DFT results

An O atom (bonded to 2 In and 2 Ga; 3.86 Å from the defect) at an O vacancy (charge +2; the missing O was bonded to 4 In; nearest metals In at 2.3 Å, In at 2.4 Å, In at 2.5 Å, In at 2.6 Å and Ga at 3.5 Å) in amorphous InGaZnO_x (In/Ga/Zn molar ratio 3/1/2) was studied in LAK on r2SCAN geometries (remark: such values missed their lab check; a learned potential made the glass), where its C_Q(¹⁷O) equals 3.60 MHz.

An O atom (bonded to 1 In, 1 Ga and 1 Zn; 3.42 Å from the defect) at an O vacancy (charge +2; the missing O was bonded to 1 In, 1 Ga and 1 Zn; nearest metals Ga at 2.0 Å, Zn at 2.3 Å, In at 2.8 Å, Ga at 3.1 Å and Zn at 3.1 Å) in amorphous InGaZnO_x (In/Ga/Zn molar ratio 1/4/1) was studied in LAK on r2SCAN geometries (remark: such values missed their lab check; a learned potential made the glass; includes a lasting rearrangement of the glass), where its C_Q(¹⁷O) equals 5.52 MHz.

An O atom (bonded to 1 In, 2 Ga and 1 Zn; 3.11 Å from the defect) at an O vacancy holding one H (charge -1; as H on metal; the missing O was bonded to 1 In and 2 Ga; nearest metals Ga at 1.7 Å, Ga at 1.8 Å, In at 2.4 Å, Zn at 2.8 Å and Zn at 3.2 Å) in amorphous InGaZnO4 was studied in HSE06 on r2SCAN geometries (remark: such values missed their lab check; a learned potential made the glass; metals trap two of the electrons, and in HSE06 such forms are almost never as stable as charge +1), where its C_Q(¹⁷O) equals 3.76 MHz.

Within HSE06 on r2SCAN geometries, an O atom (bonded to 2 In and 1 Ga; 3.20 Å from the defect) at an O vacancy (charge 0; the missing O was bonded to 3 In and 1 Ga; nearest metals In at 1.6 Å, In at 2.0 Å, Ga at 2.4 Å, In at 2.4 Å and In at 3.7 Å) in a-InGaO (In:Ga = 1:1) (remark: such values missed their lab check; a learned potential made the glass) is found to have a C_Q(¹⁷O) of 4.61 MHz.